Computed values

formula; system; theory; remark; result
third transition state (TS3) in the mechanism by which HF breaks the Ge–Si bond of Ge(OH)3-SiH3 (a cluster representing SiGe) in water; "3 further explicit waters, etchant at 1 mol/L, associative path; at this point: 2 H transfers"; B3LYP-D4/C-PCM; -; "Ge-Si bond distance (bond to the leaving group) 4.492 angstrom; abs(ν_imag) 1044 cm-1"
Al(CH3CH(CH2)CH3)(CH2CHCH2)* → Al(CH2CHCH2)* + CH3CH(CH2)CH3* over the Al/Ir-terminated IrAl (110) surface; -; r2SCAN+rVV10//rev-vdW-DF2; the same calculation in rev-vdW-DF2 missed its lab check; Ea from the adsorbed reactant 1.00 eV
amorphous In-Ga-Zn oxide (In:Ga:Zn = 1:1:2); "O atom (of a hydroxyl; neighbours Ga at 1.94 Å (which has 4 O), Zn at 2.05 Å (4 O), Zn at 2.21 Å (5 O); H at 0.998 Å; 1.0 Å from the defect) at interstitial H (charge +1; as a hydroxyl; nearest metals Ga at 2.4 Å, Zn at 2.5 Å, Zn at 2.6 Å, Zn at 2.8 Å and Ga at 2.9 Å)"; DFT (r2SCAN); "not checked against measurements; a learned potential made the glass; without the cell's charged background, about 0.2 eV higher per unit of positive charge; with the core hole its sign may differ"; "initial-state O 1s core-level binding energy shift relative to the O average in the defect-free film 1.29 eV; initial-state O 1s core-level shift (CLS) from the same atom's binding energy in the pristine structure 1.71 eV"
As-doped Ge (Fd-3m, 3.12 at.% substitutional As, 1.4×10²¹ cm⁻³); neutral dopants in a periodic supercell, undoped r2SCAN lattice parameters, without SOC, CBM taken at L; TASK on r2SCAN geometries; "the same calculation in HSE06 missed its lab check; the band edge that is followed isn't the host's outermost in this method"; theoretical band gap change of the undoped host at the same electron concentration in a jellium background -0.023 eV
clean Ru(0001); "isopropoxodimethylaluminium adsorbed on a full inhibitor layer of bis(dimethylamino)dimethylsilane (bound by SiMe2(NMe2)2 → SiC6H17N2* + ½ H2; 1.9 per nm²), less one molecule per cell,, cell footprint 1.57 nm²"; optB88-vdW//r2SCAN+rVV10; not checked against measurements; molecular ΔE_ads (negative for binding) -2.04 eV
gaseous Ge(CF3); name: (trifluoromethyl)germanium; ωB97X-D3(BJ); -; "E_ZPE 0.353 eV; harmonic wavenumber of the lowest-frequency vibration 135 cm-1; max. harmonic vib. freq. 1186 cm-1"
process TiCl2(OH)(g) + e⁻ → TiCl(OH)(g) + Cl⁺(g) + 2e⁻; -; r2SCAN-D4//ωB97X-D3(BJ); not checked against measurements; thermochemical threshold at 0 K 17.87 eV
N_O+F near the a-SiO2/a-InGaZnO4 interface (model 2); 3.5 Å deep in a-InGaZnO4, measured from interface 1; hybrid DFT (HSE06); "one site in one model; one charge is only metastable; the glass itself may hold the carrier; includes a wider rearrangement of the stack; this method missed its lab check"; Et − Ev (+1/0), a-InGaZnO4 2.66 eV
interstitial H in amorphous InGaZnO4; 168-atom sample no. 3; r2SCAN + transition-state theory; "a learned potential made the glass; not checked against measurements"; "H/D diffusivity ratio, DH/DD, at 100 °C 1.8; H/D diffusivity ratio, DH/DD, at 200 °C 1.6; H/D diffusivity ratio, DH/DD, at 300 °C 1.6; H/D diffusivity ratio, DH/DD, at 400 °C 1.5"
m-HfO2; Hf-site Si (SiHf), charge -1, C1 symmetry, local vibrational mode: the highest of 2, mainly a stretch of O-Si; PBEsol at r2SCAN's lattice; its lab check passed, but had no case like this; harmonic wavenumber 824 cm-1
reaction Al(CH3CH(CH2)CH3)3Cl* + TiCl3* → Al(CH3CH(CH2)CH3)2Cl* + Ti(CH3CH(CH2)CH3)Cl3* on Al-terminated γ-TiAl(110); -; harmonic transition-state theory on RPBE//rev-vdW-DF2; -; log10 of the reverse reaction rate per site in s⁻¹ at unit coverages and 300 °C 3.9
the aqueous cleavage of the Si-N bond of Si(NHSiH3)2(OH)-NHSiH3 (a cluster model of silicon nitride) by OH⁻ with N(CH3)4⁺; 3 further explicit waters, etchant at 1 mol/L, its parts already together, associative path; ωB97M-V/SMD//B3LYP-D4; "this method missed its lab check; in ωB97M-V/SMD it lies below a neighboring minimum, so is no barrier from that side"; free energy of the third transition state (Si-N bond breaking) with respect to the isolated reactants at 25 °C 37.5 kJ mol⁻¹